Computed values

According to LDA, ZnHgGe2P3As (P1) has a formation enthalpy of -0.08 eV per atom.
At the LDA level, ZrTi$_{2}$Co$_{2}$Si$_{3}$ (Cmcm) (remark: doubtful: it includes the strain energy of another functional's geometry) shows a formation enthalpy of -0.90 eV per atom.
According to BEEF-vdW, Sr3Zn2Sn2 (Immm) (remark: doubtful: it includes the strain energy of another functional's geometry) has a formation enthalpy of -0.50 eV per atom.
At the MACE-MPA-0 (machine-learned potential) level, Fe$_{5}$Co$_{3}$Pd$_{2}$ (C2/m) shows a formation enthalpy of 0.02 eV per atom.